## elementary step Rh(MeNC(Me)NMe)(CO)<sub>2</sub>* → Rh(CH<sub>3</sub>NC(CH<sub>3</sub>)NCH<sub>2</sub>)(CO)<sub>2</sub>* + H* on an Al-precovered (11.4 nm⁻²) Rh(111) slab, 1.57 nm² cell, Me-amd: N,N'-dimethylacetamidinate
harmonic transition-state theory on optB88-vdW//rev-vdW-DF2 results
remark: the same calculation in rev-vdW-DF2 missed its lab check on clean surfaces' barriers; the surface itself rearranges; the layer rearranges into a higher form than its reference, and a lower one may exist; an adsorbed state may be short-lived; it may split as it lands; the layer has a lower arrangement that the search missed; the search may have missed a lower arrangement of the layer; may be too fast, as any rise to the separated fragments isn't counted
decadic logarithm of the forward rate coefficient in s⁻¹ at 200 °C: 5.0
decadic logarithm of the forward rate coefficient in s⁻¹ at 300 °C: 6.4
decadic logarithm of the forward rate coefficient in s⁻¹ at 400 °C: 7.4

## reaction Ir(MeCp)(cod)* → Ir(MeCp)* + cod* on Ir(111) precovered with 7.4 O per nm², 1.61 nm² cell, cod: 1,5-cyclooctadiene
harmonic transition-state theory on RPBE//rev-vdW-DF2 results
remark: includes a transfer of charge that depends on the cell, and is probably overstated; DFT didn't follow the whole path; may be too fast, as any rise to the separated fragments isn't counted; the reactant is unbound in this method, so this means little
decadic logarithm of the forward rate coefficient in s⁻¹ at 200 °C: -7.8
decadic logarithm of the forward rate coefficient in s⁻¹ at 300 °C: -4.0
decadic logarithm of the forward rate coefficient in s⁻¹ at 400 °C: -1.4